Calculated properties

MgIn4Te4 in C2/m; r²SCAN+rVV10; shear elastic modulus 14 GPa; modulus of elasticity in tension 35 GPa
Na$_3$H$_5$Se$_4$O$_{16}$ in P$\bar{1}$; DFT-r2SCAN; shear elastic modulus 15 GPa; modulus of elasticity in tension 38 GPa
CsHf$_6$Si$_{10}$Te$_2$ in P$\bar{4}$m2; r²SCAN+rVV10; Wulff-averaged surface energy 0.63 J/m2; relative area of the most exposed facet family in the Wulff construction 71 %; flatness of the minimum-surface-energy crystal shape 4.98; elongation of the Wulff shape 1; equilibrium morphology sphericity 0.62; energy of formation for a particle 5 nanometres in size -0.549 eV per atom
yttrium hafnium vanadium oxide YHf$_2$VO$_8$ in I$\bar{4}$2m, (1 0 5) slab; DFT-r2SCAN; surface energy σ 1.46 J/m2
mercury cadmium zinc oxide HgCd$_2$ZnO$_4$ in Pc; DFT-HSE06; calculated band gap 0.73 eV
Mg2BN2F in P-6m2; r²SCAN+rVV10; bulk elastic modulus 93 GPa
Ca$_{26}$ThC$_{27}$Se$_9$ in P$\bar{6}$m2, carriers: holes; DFT-HSE06; m$_h$* in the lightest direction (HSE06) 0.52 m_e; assured m*$_{DOS}$,h (HSE06) 2.83 m_e; hole Fermi surface complexity factor (HSE06) 3.0; assured valence-band Fermi surface complexity factor N$_v$*K* from HSE06 2.7; smallest HSE06 direct gap between the top two valence bands near the band edge 1.23 eV
Sc-Ti-Ru compound ScTi$_6$Ru$_7$ in R$\bar{3}$, (01$\bar{1}$2) slab; DFT-r2SCAN; surface energy σ 2.91 J/m2
Co-Ni compound CoNi$_2$ in P$\bar{3}$m1, (01$\bar{1}$1) slab; DFT-r2SCAN; surface energy σ 2.21 J/m2
8H-SiC in P63mc; a calculation of effective masses (r²SCAN on HSE06's structure, without spin-orbit coupling); vertical energy spacing from the valence band edge to the next band below 0.00 eV
Y4Zr3Ta4C8 in C2/m; DFT-r2SCAN (remark: the magnetic order is undecided); magnetic moment 0.08 μ_B/atom
nickel gallium boride Ni$_{12}$GaB$_5$ in Immm; DFT-r2SCAN; mass per unit volume 8.33 g/cm^3; energy relative to competing phases 39 meV atom⁻¹; cohesion energy 5.25 eV per atom; DOS at the Fermi level 0.44 per eV per atom
tungsten selenide W$_3$Se$_4$ in R$\bar{3}$; r²SCAN+rVV10; average volume per atom 21.3 A^3/atom
Ni$_4$GeSi in Pnma; DFT-r2SCAN; mass per unit volume 8.11 g/cm^3; energy relative to competing phases 9 meV atom⁻¹; cohesion energy 4.92 eV per atom; DOS at the Fermi level 0.23 per eV per atom
sodium ruthenium iridium silicide Na$_4$RuIr$_3$Si$_4$ in P$\bar{4}$2m; r²SCANh; average volume per atom 19.0 A^3/atom
Y5Ag2Sb in I4/mcm; r²SCAN+rVV10; average volume per atom 26.5 A^3/atom